Calculations on AgGaGeSe4 [No. 82] with vdW-DF-C09 yield a bulk modulus K of 40 GPa.
Calculations on ordered Hf0.5Ti1.5N [No. 99] (+1.5% uniaxial strain along [001]) with HSE06 hybrid DFT yield a calculated band gap of 0.00 eV.